[hybrid DFT (HSE06)] Ag3CuY4Te8 (space group P-4), on the lattice of Ag3CuIn4Te8: calculated band gap = 2.1 eV